DFT results

When an In atom (bonded to 4 O at 2.06 to 2.12 Å; 2.5 Å from the defect's centre; 0.4 Å into the amorphous Al2O3 from the interface) at an O vacancy (charge +2; 2.0 Å into the amorphous Al2O3 from the interface) in a stack of non-crystalline Al2O3 layer over a non-crystalline InGaZnO4 underlayer is calculated with PBEsol ΔSCF on HSE06 geometries (remark: atoms' shifts narrowly missed their lab check; one small model of the interface; includes a wider rearrangement of the stack), the core-hole screening contribution to the In 3d shift with respect to the same atom in the absence of the defect is -0.03 eV.